Simulation summary

MoSeTe, sheet by PBE (remark: doubtful) => ionization potential (IP) 5.50 eV
AlInCu2O4 (11-20) in P-3m1, 4.6 Å film by PBEsol => average nearest-neighbor distance 1.852 Å, vertical distance between the film's topmost and bottommost nuclei 3.313 Å, shortest nearest-neighbor distance 1.781 Å
Al4ZnMnTe8 in P1, Li_{i}^{0} center, 28-atom cell by LDA => M_tot per cell 9 μ_B, max. atomic spin moment m_s 4.180 μ_B
TaNa2AsO6 in R-3 by MACE-MPA-0 (machine-learned potential) => polycrystalline shear modulus in the Voigt-Reuss-Hill approximation 54.62 GPa, E_VRH 146.1 GPa, C11 287.8 GPa, C12 91.12 GPa, C13 78.09 GPa, C33 277.8 GPa
Ni7Hf4Ge6 in Im-3m by PBE => D(E) averaged from about 0.4 eV below to about 0.4 eV above E_F 0.745 states/eV per atom
AuTh in Cmcm, Zr_{Th} center, 1 in 12 by PBEsol => ΔE_sub 0.41 eV
monoclinic ZrO2 in P21/c, Nb_{Zr} center, 12.5% Nb by LDA => M_tot per cell 0.999 μ_B, max. atomic spin moment m_s 0.573 μ_B
FeBr3 in R-3, sheet, 2 layers by rev-vdW-DF2 => electron affinity χ 6.52 eV
SnCuCo (11-20) in P63/mmc, 4.2 Å film by PBEsol => work function φ 4.34 eV
Mn2SbBi (11-20) in P-6m2, 4.2 Å film by PBE => work function φ 4.32 eV
Mo2NbTi (010) in Imm2, 6.6 Å film by PBEsol => average nearest-neighbor distance 2.640 Å, vertical distance between the film's topmost and bottommost nuclei 4.360 Å, shortest nearest-neighbor distance 2.581 Å
MgPbO2 in P4mm, sheet, 4 layers by rev-vdW-DF2 (remark: doubtful) => hole eff. mass (directional harmonic avg.) 1.714 m_e
In4GaAs2Sb3 in Cm by r2SCAN => V/N 31.1 Å^3/atom
PtPdSi2 in P21/m, (001) surface, 18.2 Å film by PBE => work function φ 4.68 eV
Ti5Se4 in I4/m, Ti_{i}^{0} center, 27-atom cell, Ti-rich by r2SCAN => formation enthalpy 0.76 eV
cubic SrCl2, Br_{Cl} center, 1 in 16 by revPBE => ΔE_sub 0.56 eV
InGaBN3 in P63/m by r2SCAN+rVV10 => computed VBM–CBM gap 1.76 eV
Ga8Se7S in Cm, sheet, 2 layers by HSE06@PBE (remark: doubtful) => ionization potential (IP) 5.97 eV
BeSiP2 in R3m, neutral P interstitial, 52-atom cell by PBEsol => computed largest E_g near the Fermi energy 0.252 eV, computed HOMO-LUMO energy gap ΔE_HL 0.000 eV
CoVSb in F-43m, Mo_{V} center, 1 in 8 by MACE-MPA-0 (machine-learned potential) => ΔE_sub 0.89 eV
WTaS4 in Cm, sheet, 2 layers by PBE+D3(BJ) => cleavage energy 0.65 J m⁻²
NiPtGeSi (110) in P4mm, 7.1 Å film by PBEsol => average nearest-neighbor distance 2.358 Å, vertical distance between the film's topmost and bottommost nuclei 5.008 Å, shortest nearest-neighbor distance 2.290 Å
Pt2Mo-type VNi2 in Immm, (010) surface, 7.0 Å film by r2SCAN => D(E) averaged from about 0.2 eV below to about 0.2 eV above E_F 1.162 states/eV per atom
Re3MoO12 in P4/mmm by r2SCAN => a-axis length 7.545 Å, unit cell dimension c 3.769 Å
diamond cubic Si, P_{Si} center, 1 in 32 by LDA (remark: doubtful: it includes the strain energy of another functional's geometry) => ΔE_sub 0.12 eV
WMo3SeTe7 in P3m1, neutral W-on-Te antisite (site 5 of 7), 36-atom cell by HSE06 (remark: doubtful) => M_tot per cell 0.499 μ_B, max. atomic spin moment m_s 0.134 μ_B
B2NP (11-20) in R3m, 5.8 Å film by PBEsol => electron affinity χ 4.27 eV
GaInN2 (010) in Pmc21, 17.5 Å film by PBE0@PBE => ionization potential (IP) 6.25 eV
CdO in Fm-3m by PBE => isotropic aggregate V_P 4.887 km/s, polycrystalline transverse sound velocity 2.398 km/s, θ_D from the mean sound velocity 335.3 K; vs observed: Debye temperature = 415 K (cubic)
NiAs-type CrTe (10-10), 14.0 Å film by revPBE => work function φ 4.29 eV
Co2SrAs2 in I4/mmm by MACE-MPA-0 (machine-learned potential) => V/N 18.4 Å^3/atom
Cr2W2CN in P4mm, Cr_{W}^{0} center (next to 1 C and 4 N), 24-atom cell, from the pure elements by PBE => formation enthalpy -0.44 eV